Formula; Symmetry; Case; Theory; Remark; E_rel (reference: P1 ordering, 67% unlike pairs) [meV per atom]
Zr₂HfS₅Te; P1; P1 order with 56% unlike pairs; r²SCAN+D3(BJ); -; 0.087
Al₂Ag₂S₂TeSe; P1; P1 order with 50% unlike pairs; DFT-r2SCAN; -; 175.9
MgIn2SeSTe2; P1; P1 order with 50% unlike pairs; MACE-MPA-0+D3(BJ) (machine-learned potential); -; 6.621
Zr₃S₂Te₂Se₂; P1; P1 order with 40% unlike pairs; HSE06+D3(BJ); doubtful: it includes the strain energy of another functional's geometry; -0.708
Zn5Te2SSe2; P1; P1 order with 39% unlike pairs; DFT-PBEsol; -; 1.399
Al₂AgCuS₃Te; Cm; -; DFT-r2SCAN; -; 16.32
GaInAg₂SeTe₃; Cm; Cm order with 67% unlike pairs; MACE-MPA-0 (machine-learned potential); -; 13.57
Al₂AgCuS₂Te₂; P1; P1 order with 58% unlike pairs; PBEsol+D3(BJ); doubtful: it includes the strain energy of another functional's geometry; 20.45